Calculated properties

compound & symmetry & theory & result \\
\hline
Ga3AlN4 & Pm & r2SCAN & electron DOS effective mass 0.22 mₑ; 300 K effective density of conduction-band states N$_C$ 2.7e+18 cm⁻³; energy distance from the lowest conduction band to the next 2.32 eV; effective mass (holes) 1.5 mₑ; effective hole mass for density of states calculations 1.9 mₑ; 300 K effective density of valence-band states N$_V$ 6.5e+19 cm⁻³ \\
Rb$_2$Cu$_2$GeCl$_6$ & C2/m, no. 12 & r2SCAN+rVV10 & electron DOS effective mass 0.41 mₑ; 300 K effective density of conduction-band states N$_C$ 6.7e+18 cm⁻³; energy distance from the lowest conduction band to the next 1.33 eV; effective mass (holes) 2.5 mₑ; effective hole mass for density of states calculations 3.9 mₑ; 300 K effective density of valence-band states N$_V$ 1.9e+20 cm⁻³ \\
thallium(I) trithiocarbonate & C2/c, no. 15 & r2SCAN+rVV10 & electron DOS effective mass 1.9 mₑ; 300 K effective density of conduction-band states N$_C$ 6.8e+19 cm⁻³; energy distance from the lowest conduction band to the next 0.35 eV; effective mass (holes) 1.4 mₑ; effective hole mass for density of states calculations 4.0 mₑ; 300 K effective density of valence-band states N$_V$ 2e+20 cm⁻³ \\
C$_{18}$H$_{20}$Cl$_6$N$_2$Si$_2$ & P$\bar{1}$, no. 2 & r2SCAN+rVV10 & electron DOS effective mass 3.4 mₑ; 300 K effective density of conduction-band states N$_C$ 1.6e+20 cm⁻³; energy distance from the lowest conduction band to the next 0.12 eV; effective hole mass for density of states calculations 17 mₑ; 300 K effective density of valence-band states N$_V$ 1.8e+21 cm⁻³; energy offset between the first and second valence bands 1.06 eV \\
MgCl$_2$·12H$_2$O & P2$_1$/c, no. 14 & r2SCAN+rVV10 & electron DOS effective mass 0.54 mₑ; 300 K effective density of conduction-band states N$_C$ 9.9e+18 cm⁻³; energy distance from the lowest conduction band to the next 0.59 eV; effective mass (holes) 37 mₑ; effective hole mass for density of states calculations 17 mₑ; 300 K effective density of valence-band states N$_V$ 1.7e+21 cm⁻³ \\
Li3Nb2VO6 & C2/m & r2SCAN+U & electron DOS effective mass 9.7 mₑ; 300 K effective density of conduction-band states N$_C$ 7.6e+20 cm⁻³; energy separation to the next conduction band of the same spin 0.00 eV; effective mass (holes) 3.2 mₑ; effective hole mass for density of states calculations 6.7 mₑ; 300 K effective density of valence-band states N$_V$ 4.3e+20 cm⁻³ \\
K$_4$InO$_3$ & P$\bar{1}$, no. 2 & r2SCAN & electron DOS effective mass 0.77 mₑ; 300 K effective density of conduction-band states N$_C$ 1.7e+19 cm⁻³; energy distance from the lowest conduction band to the next 1.21 eV; effective mass (holes) 5.3 mₑ; effective hole mass for density of states calculations 7.0 mₑ; 300 K effective density of valence-band states N$_V$ 4.7e+20 cm⁻³ \\
Cs$_3$Re$_2$NCl$_{10}$ & I4/mmm, no. 139 & r2SCAN+rVV10 & electron DOS effective mass 4.9 mₑ; 300 K effective density of conduction-band states N$_C$ 2.7e+20 cm⁻³; energy separation to the next conduction band of the same spin 0.00 eV; effective mass (holes) 20 mₑ; effective hole mass for density of states calculations 9.6 mₑ; 300 K effective density of valence-band states N$_V$ 7.5e+20 cm⁻³ \\